Relaxed structures from a DFT study of Al(N(CH3)2)(Me-amd) adsorbed on Al-terminated NiAl(100)

They can include metastable forms and reference structures, such as a clean host or a free molecule. Learned potentials proposed many of the starting structures, and made any amorphous part.

A slab (Al73C6H15N3Ni54), relaxed in rev-vdW-DF2 with the first 72 atoms held:
151
Lattice="12.2214 0 0 0 12.2214 0 0 0 27.5" pbc="T T F"
Al 2.037 0 6
Al 6.111 0 6
Al 10.184 0 6
Al 0 2.037 6
Al 4.074 2.037 6
Al 8.148 2.037 6
Al 2.037 4.074 6
Al 6.111 4.074 6
Al 10.184 4.074 6
Al 0 6.111 6
Al 4.074 6.111 6
Al 8.148 6.111 6
Al 2.037 8.148 6
Al 6.111 8.148 6
Al 10.184 8.148 6
Al 0 10.184 6
Al 4.074 10.184 6
Al 8.148 10.184 6
Ni 0 0 7.44
Ni 4.074 0 7.44
Ni 8.148 0 7.44
Ni 2.037 2.037 7.44
Ni 6.111 2.037 7.44
Ni 10.184 2.037 7.44
Ni 0 4.074 7.44
Ni 4.074 4.074 7.44
Ni 8.148 4.074 7.44
Ni 2.037 6.111 7.44
Ni 6.111 6.111 7.44
Ni 10.184 6.111 7.44
Ni 0 8.148 7.44
Ni 4.074 8.148 7.44
Ni 8.148 8.148 7.44
Ni 2.037 10.184 7.44
Ni 6.111 10.184 7.44
Ni 10.184 10.184 7.44
Al 2.037 0 8.881
Al 6.111 0 8.881
Al 10.184 0 8.881
Al 0 2.037 8.881
Al 4.074 2.037 8.881
Al 8.148 2.037 8.881
Al 2.037 4.074 8.881
Al 6.111 4.074 8.881
Al 10.184 4.074 8.881
Al 0 6.111 8.881
Al 4.074 6.111 8.881
Al 8.148 6.111 8.881
Al 2.037 8.148 8.881
Al 6.111 8.148 8.881
Al 10.184 8.148 8.881
Al 0 10.184 8.881
Al 4.074 10.184 8.881
Al 8.148 10.184 8.881
Ni 0 0 10.321
Ni 4.074 0 10.321
Ni 8.148 0 10.321
Ni 2.037 2.037 10.321
Ni 6.111 2.037 10.321
Ni 10.184 2.037 10.321
Ni 0 4.074 10.321
Ni 4.074 4.074 10.321
Ni 8.148 4.074 10.321
Ni 2.037 6.111 10.321
Ni 6.111 6.111 10.321
Ni 10.184 6.111 10.321
Ni 0 8.148 10.321
Ni 4.074 8.148 10.321
Ni 8.148 8.148 10.321
Ni 2.037 10.184 10.321
Ni 6.111 10.184 10.321
Ni 10.184 10.184 10.321
Al 2.029 0.02 11.741
Al 8.13 2.04 11.74
Al 10.176 4.084 11.74
Al 12.204 10.186 11.743
Al 4.055 2.018 11.771
Al 12.216 2.043 11.756
Al 2.029 4.065 11.776
Al 6.101 4.093 11.769
Al 0.016 6.124 11.77
Al 4.097 6.129 11.847
Al 8.137 6.129 11.773
Al 2.074 8.116 11.768
Al 6.119 8.148 11.833
Al 10.194 8.169 11.788
Al 4.124 10.145 11.802
Al 8.155 10.186 11.802
Al 6.096 12.196 11.785
Al 10.168 12.213 11.767
Ni 2.044 10.181 13.035
Ni 12.204 0.008 13.186
Ni 8.124 0.052 13.218
Ni 6.093 2.04 13.177
Ni 10.142 2.069 13.172
Ni 4.057 4 13.227
Ni 8.142 4.067 13.184
Ni 12.178 4.07 13.202
Ni 10.203 6.113 13.159
Ni 2.004 2.018 13.293
Ni 2.038 6.102 13.261
Ni 6.138 6.129 13.343
Ni 0.024 8.196 13.291
Ni 8.211 8.162 13.31
Ni 10.281 10.19 13.339
Ni 4.013 12.195 13.258
Ni 6.12 10.172 13.399
Ni 4.207 8.092 13.57
Al 6.085 0.047 14.622
Al 10.184 0.066 14.602
Al 12.142 2.043 14.597
Al 8.128 2.058 14.615
Al 1.964 4.041 14.626
Al 6.138 4.027 14.61
Al 10.168 4.083 14.61
Al 8.234 6.053 14.596
Al 12.201 6.089 14.606
Al 2.01 8.168 14.573
Al 0.154 10.253 14.621
Al 8.234 10.268 14.599
Al 1.97 12.204 14.597
Al 4.074 2.006 14.651
Al 10.239 8.116 14.678
Al 3.954 10.249 14.668
Al 4.045 5.848 14.754
Al 6.317 8.153 14.78
N 1.392 10.992 16.086
Al 4.092 7.785 16.255
C 2.663 10.205 16.409
N 2.405 8.722 16.498
N 5.952 8.13 16.805
H 11.987 12.075 16.88
H 6.096 10.255 16.979
H 6.149 6.025 17.108
H 0.437 8.615 17.339
C 0.669 11.567 17.252
C 6.511 6.966 17.543
H 7.615 6.981 17.493
H 1.438 7.164 17.548
C 1.461 8.264 17.547
C 6.445 9.346 17.487
H 7.551 9.359 17.481
H 3.618 11.783 17.56
C 3.294 10.737 17.691
H 1.27 0.099 17.785
H 4.184 10.152 17.947
H 0.353 10.794 17.968
H 1.767 8.61 18.548
H 6.113 9.364 18.541
H 6.208 7.006 18.604
H 2.624 10.703 18.567

A slab (Al73C6H15N3Ni54), relaxed in rev-vdW-DF2 with the first 72 atoms held:
151
Lattice="12.2214 0 0 0 12.2214 0 0 0 27.5" pbc="T T F"
Al 2.037 0 6
Al 6.111 0 6
Al 10.184 0 6
Al 0 2.037 6
Al 4.074 2.037 6
Al 8.148 2.037 6
Al 2.037 4.074 6
Al 6.111 4.074 6
Al 10.184 4.074 6
Al 0 6.111 6
Al 4.074 6.111 6
Al 8.148 6.111 6
Al 2.037 8.148 6
Al 6.111 8.148 6
Al 10.184 8.148 6
Al 0 10.184 6
Al 4.074 10.184 6
Al 8.148 10.184 6
Ni 0 0 7.44
Ni 4.074 0 7.44
Ni 8.148 0 7.44
Ni 2.037 2.037 7.44
Ni 6.111 2.037 7.44
Ni 10.184 2.037 7.44
Ni 0 4.074 7.44
Ni 4.074 4.074 7.44
Ni 8.148 4.074 7.44
Ni 2.037 6.111 7.44
Ni 6.111 6.111 7.44
Ni 10.184 6.111 7.44
Ni 0 8.148 7.44
Ni 4.074 8.148 7.44
Ni 8.148 8.148 7.44
Ni 2.037 10.184 7.44
Ni 6.111 10.184 7.44
Ni 10.184 10.184 7.44
Al 2.037 0 8.881
Al 6.111 0 8.881
Al 10.184 0 8.881
Al 0 2.037 8.881
Al 4.074 2.037 8.881
Al 8.148 2.037 8.881
Al 2.037 4.074 8.881
Al 6.111 4.074 8.881
Al 10.184 4.074 8.881
Al 0 6.111 8.881
Al 4.074 6.111 8.881
Al 8.148 6.111 8.881
Al 2.037 8.148 8.881
Al 6.111 8.148 8.881
Al 10.184 8.148 8.881
Al 0 10.184 8.881
Al 4.074 10.184 8.881
Al 8.148 10.184 8.881
Ni 0 0 10.321
Ni 4.074 0 10.321
Ni 8.148 0 10.321
Ni 2.037 2.037 10.321
Ni 6.111 2.037 10.321
Ni 10.184 2.037 10.321
Ni 0 4.074 10.321
Ni 4.074 4.074 10.321
Ni 8.148 4.074 10.321
Ni 2.037 6.111 10.321
Ni 6.111 6.111 10.321
Ni 10.184 6.111 10.321
Ni 0 8.148 10.321
Ni 4.074 8.148 10.321
Ni 8.148 8.148 10.321
Ni 2.037 10.184 10.321
Ni 6.111 10.184 10.321
Ni 10.184 10.184 10.321
Al 8.164 6.067 11.748
Al 6.07 8.175 11.741
Al 2.056 0.01 11.752
Al 6.131 0 11.824
Al 0.006 2.048 11.752
Al 4.092 2.042 11.777
Al 8.15 2.009 11.81
Al 2.04 4.078 11.766
Al 6.127 4.054 11.787
Al 10.187 4.064 11.787
Al 4.053 6.123 11.779
Al 12.21 6.116 11.788
Al 10.196 8.138 11.754
Al 2.021 8.157 11.782
Al 4.086 10.202 11.794
Al 8.135 10.207 11.772
Al 12.218 10.181 11.765
Al 10.168 12.216 11.781
Ni 8.105 8.11 13.036
Ni 6.121 6.138 13.118
Ni 0.034 0.029 13.164
Ni 4.069 0.046 13.248
Ni 2.04 2.037 13.226
Ni 10.225 2.007 13.244
Ni 0.025 4.061 13.229
Ni 4.101 4.1 13.191
Ni 2.004 6.12 13.246
Ni 2.017 10.221 13.219
Ni 10.17 10.155 13.213
Ni 6.128 2.077 13.33
Ni 8.153 4.059 13.3
Ni 10.156 6.113 13.288
Ni 4.054 8.162 13.269
Ni 12.19 8.17 13.309
Ni 6.145 10.144 13.383
Ni 8.17 12.119 13.429
Al 2.034 0.019 14.624
Al 0.024 2.031 14.627
Al 8.195 2.015 14.638
Al 4.07 2.101 14.639
Al 2.062 4.071 14.614
Al 10.215 4.054 14.631
Al 8.126 6.145 14.626
Al 12.209 6.088 14.649
Al 6.07 8.066 14.613
Al 10.138 8.14 14.599
Al 2.014 8.182 14.625
Al 4.036 10.216 14.625
Al 12.211 10.241 14.608
Al 10.264 12.178 14.63
Al 6.08 0.003 14.663
Al 6.109 4.169 14.733
Al 4 6.098 14.671
Al 8.197 9.966 14.658
N 8.909 8.651 16.089
C 8.104 7.373 16.355
N 6.626 7.652 16.49
Al 5.593 5.955 16.702
H 10.028 10.212 16.965
H 6.575 9.686 17.187
C 9.491 9.306 17.291
H 9.731 6.399 17.411
C 6.239 8.68 17.493
H 3.8 4.134 17.622
C 8.664 6.628 17.565
H 5.141 8.71 17.572
H 8.147 5.661 17.686
H 10.22 8.659 17.803
H 8.72 9.609 18.014
N 5.225 5.485 18.411
H 8.575 7.18 18.517
H 6.65 8.456 18.489
C 4.23 4.438 18.591
H 4.665 3.534 19.064
H 3.394 4.78 19.233
H 6.581 6.644 19.542
C 5.803 5.883 19.675
H 6.268 5.022 20.199
H 5.036 6.299 20.361

A slab (Al73C6H15N3Ni54), relaxed in rev-vdW-DF2 with the first 72 atoms held:
151
Lattice="12.2214 0 0 0 12.2214 0 0 0 27.5" pbc="T T F"
Al 2.037 0 6
Al 6.111 0 6
Al 10.184 0 6
Al 0 2.037 6
Al 4.074 2.037 6
Al 8.148 2.037 6
Al 2.037 4.074 6
Al 6.111 4.074 6
Al 10.184 4.074 6
Al 0 6.111 6
Al 4.074 6.111 6
Al 8.148 6.111 6
Al 2.037 8.148 6
Al 6.111 8.148 6
Al 10.184 8.148 6
Al 0 10.184 6
Al 4.074 10.184 6
Al 8.148 10.184 6
Ni 0 0 7.44
Ni 4.074 0 7.44
Ni 8.148 0 7.44
Ni 2.037 2.037 7.44
Ni 6.111 2.037 7.44
Ni 10.184 2.037 7.44
Ni 0 4.074 7.44
Ni 4.074 4.074 7.44
Ni 8.148 4.074 7.44
Ni 2.037 6.111 7.44
Ni 6.111 6.111 7.44
Ni 10.184 6.111 7.44
Ni 0 8.148 7.44
Ni 4.074 8.148 7.44
Ni 8.148 8.148 7.44
Ni 2.037 10.184 7.44
Ni 6.111 10.184 7.44
Ni 10.184 10.184 7.44
Al 2.037 0 8.881
Al 6.111 0 8.881
Al 10.184 0 8.881
Al 0 2.037 8.881
Al 4.074 2.037 8.881
Al 8.148 2.037 8.881
Al 2.037 4.074 8.881
Al 6.111 4.074 8.881
Al 10.184 4.074 8.881
Al 0 6.111 8.881
Al 4.074 6.111 8.881
Al 8.148 6.111 8.881
Al 2.037 8.148 8.881
Al 6.111 8.148 8.881
Al 10.184 8.148 8.881
Al 0 10.184 8.881
Al 4.074 10.184 8.881
Al 8.148 10.184 8.881
Ni 0 0 10.321
Ni 4.074 0 10.321
Ni 8.148 0 10.321
Ni 2.037 2.037 10.321
Ni 6.111 2.037 10.321
Ni 10.184 2.037 10.321
Ni 0 4.074 10.321
Ni 4.074 4.074 10.321
Ni 8.148 4.074 10.321
Ni 2.037 6.111 10.321
Ni 6.111 6.111 10.321
Ni 10.184 6.111 10.321
Ni 0 8.148 10.321
Ni 4.074 8.148 10.321
Ni 8.148 8.148 10.321
Ni 2.037 10.184 10.321
Ni 6.111 10.184 10.321
Ni 10.184 10.184 10.321
Al 10.173 0.002 11.775
Al 4.06 2.037 11.776
Al 8.156 2.037 11.776
Al 12.2 2.037 11.768
Al 2.04 4.085 11.766
Al 6.113 4.096 11.776
Al 10.173 4.072 11.775
Al 0.011 6.118 11.752
Al 4.093 6.116 11.793
Al 8.132 6.11 11.79
Al 2.042 8.148 11.765
Al 6.116 8.148 11.812
Al 10.188 8.148 11.756
Al 0.011 10.178 11.752
Al 4.093 10.179 11.793
Al 8.132 10.185 11.79
Al 2.04 12.21 11.766
Al 6.113 12.199 11.776
Ni 1.979 2.037 13.185
Ni 6.102 2.037 13.163
Ni 4.108 4.084 13.24
Ni 12.216 4.096 13.229
Ni 2.018 6.129 13.223
Ni 10.226 6.134 13.171
Ni 4.072 8.148 13.237
Ni 2.018 10.166 13.223
Ni 10.227 10.161 13.171
Ni 4.108 12.211 13.24
Ni 12.216 12.199 13.229
Ni 8.104 0.014 13.272
Ni 10.193 2.037 13.282
Ni 8.104 4.06 13.272
Ni 0.014 8.148 13.266
Ni 8.164 8.148 13.254
Ni 6.125 6.05 13.422
Ni 6.125 10.245 13.422
Al 0.004 2.037 14.637
Al 3.922 2.037 14.606
Al 8.197 2.037 14.637
Al 2.034 4.085 14.597
Al 10.185 4.116 14.603
Al 4.03 6.101 14.647
Al 8.231 6.102 14.618
Al 12.217 6.109 14.622
Al 2.056 8.148 14.637
Al 6.11 8.148 14.639
Al 10.196 8.148 14.629
Al 4.03 10.195 14.647
Al 8.231 10.193 14.618
Al 12.217 10.186 14.622
Al 2.034 12.21 14.597
Al 10.185 12.179 14.603
Al 6.098 0.138 14.735
Al 6.098 3.937 14.735
C 7.386 2.037 16.51
N 6.415 0.828 16.582
N 6.414 3.246 16.583
Al 4.886 2.037 16.919
H 7.656 4.837 17.326
H 7.656 11.459 17.326
H 9.061 1.155 17.544
H 9.061 2.92 17.544
H 5.899 5.043 17.542
H 5.899 11.252 17.541
C 8.409 2.037 17.633
C 6.717 4.306 17.568
C 6.717 11.99 17.568
H 2.172 2.033 17.753
H 6.787 0.151 18.596
N 4.125 2.035 18.553
H 7.975 2.037 18.649
H 6.787 3.923 18.597
C 2.683 2.032 18.73
H 2.34 1.138 19.289
H 2.337 2.924 19.292
H 5.914 2.037 19.681
C 4.822 2.035 19.823
H 4.57 1.142 20.433
H 4.567 2.925 20.435

A slab (Al73C6H15N3Ni54), relaxed in rev-vdW-DF2 with the first 72 atoms held:
151
Lattice="12.2214 0 0 0 12.2214 0 0 0 27.5" pbc="T T F"
Al 2.037 0 6
Al 6.111 0 6
Al 10.184 0 6
Al 0 2.037 6
Al 4.074 2.037 6
Al 8.148 2.037 6
Al 2.037 4.074 6
Al 6.111 4.074 6
Al 10.184 4.074 6
Al 0 6.111 6
Al 4.074 6.111 6
Al 8.148 6.111 6
Al 2.037 8.148 6
Al 6.111 8.148 6
Al 10.184 8.148 6
Al 0 10.184 6
Al 4.074 10.184 6
Al 8.148 10.184 6
Ni 0 0 7.44
Ni 4.074 0 7.44
Ni 8.148 0 7.44
Ni 2.037 2.037 7.44
Ni 6.111 2.037 7.44
Ni 10.184 2.037 7.44
Ni 0 4.074 7.44
Ni 4.074 4.074 7.44
Ni 8.148 4.074 7.44
Ni 2.037 6.111 7.44
Ni 6.111 6.111 7.44
Ni 10.184 6.111 7.44
Ni 0 8.148 7.44
Ni 4.074 8.148 7.44
Ni 8.148 8.148 7.44
Ni 2.037 10.184 7.44
Ni 6.111 10.184 7.44
Ni 10.184 10.184 7.44
Al 2.037 0 8.881
Al 6.111 0 8.881
Al 10.184 0 8.881
Al 0 2.037 8.881
Al 4.074 2.037 8.881
Al 8.148 2.037 8.881
Al 2.037 4.074 8.881
Al 6.111 4.074 8.881
Al 10.184 4.074 8.881
Al 0 6.111 8.881
Al 4.074 6.111 8.881
Al 8.148 6.111 8.881
Al 2.037 8.148 8.881
Al 6.111 8.148 8.881
Al 10.184 8.148 8.881
Al 0 10.184 8.881
Al 4.074 10.184 8.881
Al 8.148 10.184 8.881
Ni 0 0 10.321
Ni 4.074 0 10.321
Ni 8.148 0 10.321
Ni 2.037 2.037 10.321
Ni 6.111 2.037 10.321
Ni 10.184 2.037 10.321
Ni 0 4.074 10.321
Ni 4.074 4.074 10.321
Ni 8.148 4.074 10.321
Ni 2.037 6.111 10.321
Ni 6.111 6.111 10.321
Ni 10.184 6.111 10.321
Ni 0 8.148 10.321
Ni 4.074 8.148 10.321
Ni 8.148 8.148 10.321
Ni 2.037 10.184 10.321
Ni 6.111 10.184 10.321
Ni 10.184 10.184 10.321
Al 10.199 0.001 11.79
Al 4.071 2.025 11.767
Al 8.158 2.039 11.777
Al 12.219 2.015 11.775
Al 2.05 4.074 11.774
Al 6.134 4.074 11.768
Al 10.174 4.074 11.776
Al 4.071 6.122 11.767
Al 8.158 6.108 11.777
Al 12.219 6.133 11.775
Al 10.199 8.146 11.79
Al 2.019 8.154 11.792
Al 6.1 8.154 11.753
Al 4.069 10.185 11.766
Al 8.144 10.185 11.757
Al 12.216 10.185 11.811
Al 2.019 12.215 11.793
Al 6.1 12.215 11.753
Ni 2.005 2.023 13.236
Ni 6.115 2.016 13.234
Ni 0.004 4.074 13.162
Ni 4.132 4.074 13.182
Ni 2.005 6.125 13.235
Ni 6.115 6.131 13.234
Ni 4.092 8.165 13.223
Ni 8.106 8.17 13.171
Ni 2.038 10.185 13.233
Ni 4.092 12.205 13.223
Ni 8.106 12.199 13.171
Ni 10.229 2.053 13.273
Ni 8.139 4.074 13.287
Ni 10.228 6.095 13.272
Ni 6.096 10.184 13.267
Ni 10.169 10.185 13.254
Ni 12.209 0.057 13.416
Ni 12.209 8.091 13.415
Al 6.115 0.001 14.623
Al 10.103 0.009 14.618
Al 4.073 2.028 14.603
Al 8.149 1.994 14.605
Al 2.182 4.074 14.592
Al 6.104 4.074 14.637
Al 10.137 4.074 14.642
Al 4.073 6.12 14.603
Al 8.149 6.154 14.605
Al 6.115 8.147 14.623
Al 10.103 8.139 14.617
Al 0.002 10.184 14.641
Al 4.053 10.185 14.637
Al 8.136 10.185 14.628
Al 2.08 0.008 14.651
Al 0.015 2.169 14.728
Al 0.015 5.98 14.727
Al 2.08 8.14 14.651
C 10.961 4.075 16.513
N 11.933 2.856 16.578
N 11.931 5.295 16.577
Al 1.208 4.076 16.918
H 10.632 1.336 17.365
H 10.627 6.813 17.36
H 0.153 1.014 17.493
H 0.146 7.141 17.487
C 11.611 1.805 17.569
H 9.303 3.194 17.573
H 9.301 4.955 17.571
C 11.607 6.348 17.565
C 9.957 4.075 17.653
H 11.616 2.187 18.601
N 1.865 4.082 18.609
H 11.613 5.968 18.598
H 2.048 1.975 18.715
H 10.413 4.077 18.657
H 2.049 6.189 18.693
H 3.549 2.855 19.093
H 3.549 5.312 19.084
C 2.443 2.884 19.194
C 2.442 5.285 19.183
H 2.213 2.816 20.277
H 2.211 5.364 20.264
